Computed values

At the rev-vdW-DF2 level, the reaction Ti(NH)Cl3* → TiCl3* + NH* on N/Ti-terminated TiN(100) shows a TS Ti···N distance (bond cleavage) of 3.22 angstrom, a rigid-slab imaginary frequency at the first-order saddle point, given as a positive number of 23 cm^-1, a transition-state net Bader charge of the adsorbate of -1.28 e and a ZPE(TS) − ZPE(reactant state) of -0.02 eV.